Computed values

Task: estimate the HSE06 result for a vacancy of Te next to interstitial H in zinc-blende CdTe (space group F-43m) (in its lowest form at each charge) (remark: not checked against measurements).
Answer: algebraically smallest eigenvalue of P$_{ij}$, the elastic dipole tensor, in the -1 charge state with E$_F$ at the valence-band edge (positive if the crystal expands) -11.7 eV, intermediate principal value of the elastic dipole tensor (positive = expansive) for charge state -1, Fermi level at the VBM -11.1 eV and maximum eigenvalue of the elastic dipole tensor P$_{ij}$ for q = -1 and E$_F$ = E$_{VBM}$ (positive = expansive) -5.7 eV

Q: What does HSE06 give for a defect pair of a vacancy on the In sublattice and substitutional Sc on the In site in c-indium(III) oxide (lowest-energy state along the hop path) (remark: a rival form or path lies close; not checked against measurements)?
A: The algebraically smallest eigenvalue of P$_{ij}$, the elastic dipole tensor, in the -3 charge state with E$_F$ at the valence-band edge (positive if the crystal expands) is 4.9 eV, the intermediate principal value of the elastic dipole tensor (positive = expansive) for charge state -3, Fermi level at the VBM is 6.5 eV and the maximum eigenvalue of the elastic dipole tensor P$_{ij}$ for q = -3 and E$_F$ = E$_{VBM}$ (positive = expansive) is 11.5 eV.

Q: What does DD-r2SCAN give for Sc on Si's site next to Si on C's site in 4H-SiC (space group P63mc) (in its lowest form at each charge) (remark: not checked against measurements)?
A: The algebraically smallest eigenvalue of P$_{ij}$, the elastic dipole tensor, in the +1 charge state with E$_F$ at the valence-band edge (positive if the crystal expands) is 12.0 eV, the intermediate principal value of the elastic dipole tensor (positive = expansive) for charge state +1, Fermi level at the VBM is 29.2 eV and the maximum eigenvalue of the elastic dipole tensor P$_{ij}$ for q = +1 and E$_F$ = E$_{VBM}$ (positive = expansive) is 37.0 eV.

Task: estimate the DD-r2SCAN result for a defect pair of substitutional N on the O site and substitutional Ca on the Zr site in monoclinic zirconium dioxide (space group P2$_1$/c) (energetically preferred configuration in each charge state) (remark: not checked against measurements).
Answer: algebraically smallest eigenvalue of P$_{ij}$, the elastic dipole tensor, in the +3 charge state with E$_F$ at the valence-band edge (positive if the crystal expands) 11.2 eV, intermediate principal value of the elastic dipole tensor (positive = expansive) for charge state +3, Fermi level at the VBM 23.5 eV and maximum eigenvalue of the elastic dipole tensor P$_{ij}$ for q = +3 and E$_F$ = E$_{VBM}$ (positive = expansive) 25.3 eV

Task: estimate the HSE06 result for Al in an interstitial position in HfSiO$_4$ (hafnium orthosilicate) (space group I4$_1$/amd) (lowest-energy state along the hop path) (remark: a rival form or path lies close; not checked against measurements).
Answer: algebraically smallest eigenvalue of P$_{ij}$, the elastic dipole tensor, in the +1 charge state with E$_F$ at the valence-band edge (positive if the crystal expands) 15.0 eV, intermediate principal value of the elastic dipole tensor (positive = expansive) for charge state +1, Fermi level at the VBM 16.6 eV and maximum eigenvalue of the elastic dipole tensor P$_{ij}$ for q = +1 and E$_F$ = E$_{VBM}$ (positive = expansive) 24.8 eV

Q: What does HSE06 give for a defect pair of substitutional C on the As site and As on the B site in zinc blende boron arsenide (energetically preferred configuration in each charge state) (remark: not checked against measurements)?
A: The algebraically smallest eigenvalue of P$_{ij}$, the elastic dipole tensor, in the -1 charge state with E$_F$ at the valence-band edge (positive if the crystal expands) is -5.1 eV, the intermediate principal value of the elastic dipole tensor (positive = expansive) for charge state -1, Fermi level at the VBM is -5.1 eV and the maximum eigenvalue of the elastic dipole tensor P$_{ij}$ for q = -1 and E$_F$ = E$_{VBM}$ (positive = expansive) is 12.0 eV.

Q: What does DD-r2SCAN give for a defect pair of substitutional Y on the Ge site and substitutional Y on the Ge site in alpha-quartz germania (energetically preferred configuration in each charge state) (remark: depends on the cell's size; not checked against measurements)?
A: The lowest eigenvalue of the elastic dipole tensor in charge state 0 (positive for lattice expansion) is -0.9 eV, the second-largest principal component of the elastic dipole tensor for charge state 0 (positive if the defect expands the lattice) is 5.4 eV and the highest principal component of the elastic dipole tensor, P$_{max}$ (charge state 0, positive for expansion of the host) is 10.8 eV.

Task: estimate the DD-r2SCAN result for a defect pair of substitutional N on the O site and substitutional N on the O site in zircon (ZrSiO$_4$) (energetically preferred configuration in each charge state) (remark: the pair may not be bound; not checked against measurements).
Answer: algebraically smallest eigenvalue of P$_{ij}$, the elastic dipole tensor, in the -2 charge state with E$_F$ at the valence-band edge (positive if the crystal expands) 9.1 eV, intermediate principal value of the elastic dipole tensor (positive = expansive) for charge state -2, Fermi level at the VBM 9.9 eV and maximum eigenvalue of the elastic dipole tensor P$_{ij}$ for q = -2 and E$_F$ = E$_{VBM}$ (positive = expansive) 16.4 eV

Task: estimate the r2SCAN result for a defect pair of H in an interstitial position and a vacancy on the Se sublattice in zinc blende ZnSe (space group F$\bar{4}$3m) (energetically preferred configuration in each charge state) (remark: not checked against measurements).
Answer: algebraically smallest eigenvalue of P$_{ij}$, the elastic dipole tensor, in the +1 charge state with E$_F$ at the valence-band edge (positive if the crystal expands) -4.2 eV, intermediate principal value of the elastic dipole tensor (positive = expansive) for charge state +1, Fermi level at the VBM 2.3 eV and maximum eigenvalue of the elastic dipole tensor P$_{ij}$ for q = +1 and E$_F$ = E$_{VBM}$ (positive = expansive) 3.0 eV

Task: estimate the HSE06 result for a defect pair of substitutional Cd on the Ga site and substitutional As on the N site in wurtzite gallium(III) nitride (space group P6$_3$mc) (energetically preferred configuration in each charge state) (remark: the pair may not be bound; not checked against measurements).
Answer: algebraically smallest eigenvalue of P$_{ij}$, the elastic dipole tensor, in the -1 charge state with E$_F$ at the valence-band edge (positive if the crystal expands) 29.7 eV, intermediate principal value of the elastic dipole tensor (positive = expansive) for charge state -1, Fermi level at the VBM 31.9 eV and maximum eigenvalue of the elastic dipole tensor P$_{ij}$ for q = -1 and E$_F$ = E$_{VBM}$ (positive = expansive) 31.9 eV

Q: What does r2SCAN give for a defect pair of substitutional La on the Al site and substitutional Ca on the Al site in sapphire (aluminum oxide) (energetically preferred configuration in each charge state) (remark: not checked against measurements)?
A: The algebraically smallest eigenvalue of P$_{ij}$, the elastic dipole tensor, in the -1 charge state with E$_F$ at the valence-band edge (positive if the crystal expands) is 24.4 eV, the intermediate principal value of the elastic dipole tensor (positive = expansive) for charge state -1, Fermi level at the VBM is 58.0 eV and the maximum eigenvalue of the elastic dipole tensor P$_{ij}$ for q = -1 and E$_F$ = E$_{VBM}$ (positive = expansive) is 61.4 eV.

Q: What does DD-r2SCAN give for a defect pair of substitutional Ta on the Hf site and substitutional C on the O site in monoclinic hafnia (energetically preferred configuration in each charge state) (remark: the supercell may bias an open shell's anisotropy; not checked against measurements)?
A: The algebraically smallest eigenvalue of P$_{ij}$, the elastic dipole tensor, in the +2 charge state with E$_F$ at the valence-band edge (positive if the crystal expands) is -4.2 eV, the intermediate principal value of the elastic dipole tensor (positive = expansive) for charge state +2, Fermi level at the VBM is 1.4 eV and the maximum eigenvalue of the elastic dipole tensor P$_{ij}$ for q = +2 and E$_F$ = E$_{VBM}$ (positive = expansive) is 6.2 eV.